At the ωB97X-D3(BJ) level, the reactant complex of the gas-phase protolysis Ta(OH)3Cl2 + H2O → Ta(OH)4Cl + HCl (singlet) shows an entropy at 298 K and 1 bar relative to the separated reactants of -135.6 J/(mol K) and a total Hirshfeld charge on the first reactant's atoms of -0.19 e.
According to ωB97X-D3(BJ), the prereaction complex for gas-phase formation of Mo(PH₂)Cl₄ and HCl from MoCl₅ and PH₃ by protonolysis (multiplicity = 2) has an entropy at 298 K and 1 bar relative to the separated reactants of -161.4 J/(mol K), a total Hirshfeld charge on the first reactant's atoms of -0.25 e and a net spin population on the first reactant's atoms of 1.00.
According to ωB97X-D3(BJ), the reactant complex (RC) for MoBr₄ + CH₃CH(CH₃)OH → Mo(CH₃CH(CH₃)O)Br₃ + HBr (protolysis, gas phase) (triplet spin state) has an entropy at 298 K and 1 bar relative to the separated reactants of -165.4 J/(mol K), a total Hirshfeld charge on the first reactant's atoms of -0.18 e and a net spin population on the first reactant's atoms of 1.96.
According to ωB97X-D3(BJ), the reactant complex of the gas-phase ligand exchange W((CH3)3CN)2(N(CH3)2)2 + BH3 → WH((CH3)3CN)2(N(CH3)2) + BH2N(CH3)2 (spin multiplicity 1) has an entropy at 298 K and 1 bar relative to the separated reactants of -180.0 J/(mol K), a W-B distance (additional bond between the two reactants) of 2.41 Å, a W-B Mayer bond order (additional bond between the two reactants) of 0.24, a W-H distance (additional bond between the two reactants) of 2.28 Å, a W-H Mayer bond order (additional bond between the two reactants) of 0.14 and a total Hirshfeld charge on the first reactant's atoms of 0.22 e.
According to ωB97X-D3(BJ), the product complex of the gas-phase ligand exchange Co(tmeda)Cl2 + AlI3 → Co(tmeda)ClI + AlClI2 (quartet; tmeda: tetramethylethylenediamine) has an entropy at 298 K and 1 bar relative to the separated reactants of -193.1 J/(mol K), a Cl-Al distance (additional bond between the two reactants) of 2.19 Å, a Cl-Al Mayer bond order (additional bond between the two reactants) of 0.85, a total Hirshfeld charge on the first reactant's atoms of 0.41 e and a net spin population on the first reactant's atoms of 2.87.
According to ωB97X-D3(BJ), the reactant complex of the gas-phase ligand exchange Sc(Me-amd)Cp2 + BH3 → ScHCp2 + BH2N(C(CH3)(NCH3))(CH3) (singlet; Me-amd: N,N'-dimethylacetamidinate) has an entropy at 298 K and 1 bar relative to the separated reactants of -190.7 J/(mol K) and a total Hirshfeld charge on the first reactant's atoms of 0.40 e.